formula; case; functional; remark; result
melt-quenched amorphous InGaZnO4 (quench rate 270 K/ps); "Zn atom (bonded to 4 O; 2.76 Å from the defect) at interstitial H (charge -1; as a hydroxyl; nearest metals Zn at 2.5 Å, In at 2.5 Å, In at 2.7 Å, Zn at 2.7 Å and Zn at 2.8 Å)"; DFT-r2SCAN; "such values missed their lab check; a learned potential made the glass; the structure isn't a minimum in HSE06; it may ionize in a larger cell; metals trap two of the electrons, and in HSE06 such forms are almost never as stable as charge +1; includes a lasting rearrangement of the glass"; "quadrupole coupling C_Q of ⁶⁷Zn 23.7 MHz; field-gradient asymmetry η 0.69"
amorphous oxide with a metal composition of In:Ga:Zn = 5:1:3; Zn atom (bonded to 4 O at 1.93 to 2.03 Å), defect-free, quenched sample 4; LAK on r²SCAN geometries; "such values missed their lab check; a learned potential made the glass"; quadrupole coupling C_Q of ⁶⁷Zn 22.3 MHz
amorphous oxide with a metal composition of In:Ga:Zn = 1:3:2; "Zn atom (bonded to 4 O; 3.02 Å from the defect) at an O vacancy (charge +2; the missing O was bonded to 1 In, 1 Ga and 1 Zn; nearest metals In at 2.2 Å, Ga at 2.5 Å, Zn at 2.7 Å, Zn at 3.0 Å and Ga at 3.8 Å)"; DFT-r2SCAN; "such values missed their lab check; a learned potential made the glass; includes a lasting rearrangement of the glass"; "quadrupole coupling C_Q of ⁶⁷Zn 39.9 MHz; field-gradient asymmetry η 0.03"
amorphous In-Zn oxide (In:Zn = 1:3); Zn atom (bonded to 4 O at 1.97 to 1.98 Å), defect-free, quenched sample 1; r²SCAN with semicore states; "such values missed their lab check; a learned potential made the glass"; quadrupole coupling C_Q of ⁶⁷Zn 20.0 MHz
amorphous oxide with a metal composition of In:Ga:Zn = 1:3:6; Zn atom (bonded to 4 O at 1.92 to 2.04 Å), defect-free, quenched sample 1; HSE06 on r²SCAN geometries; "such values missed their lab check; a learned potential made the glass"; quadrupole coupling C_Q of ⁶⁷Zn 22.4 MHz
amorphous In-Ga-Zn oxide (In:Ga:Zn = 2:1:2); "Zn atom (bonded to 5 O; 2.58 Å from the defect) at an O vacancy holding two H (charge +2; as one H on metal and a hydroxyl; the missing O was bonded to 3 In and 1 Ga; nearest metals Ga at 1.8 Å, In at 2.3 Å, In at 2.5 Å, In at 2.5 Å and Ga at 3.6 Å)"; DFT-r2SCAN; "such values missed their lab check; a learned potential made the glass; the sign means little, as η is near 1"; "quadrupole coupling C_Q of ⁶⁷Zn -15.8 MHz; field-gradient asymmetry η 1"
amorphous In-Ga-Zn oxide (In:Ga:Zn = 1:1:2); "Zn atom (bonded to 3 O; to 4 O without the defect; 2.99 Å from the defect) at interstitial H (charge -1; as a hydroxyl; nearest metals Zn at 2.4 Å, Ga at 2.6 Å, Ga at 2.7 Å, Zn at 3.0 Å and Ga at 3.0 Å)"; LAK on r²SCAN geometries; "such values missed their lab check; a learned potential made the glass; metals trap two of the electrons, and in HSE06 such forms are almost never as stable as charge +1"; quadrupole coupling C_Q of ⁶⁷Zn -12.7 MHz
amorphous oxide with a metal composition of In:Ga:Zn = 2:1:1; Zn atom (bonded to 4 O at 1.90 to 2.16 Å), defect-free, quenched sample 5; r²SCAN with semicore states; "such values missed their lab check; a learned potential made the glass"; quadrupole coupling C_Q of ⁶⁷Zn -26.7 MHz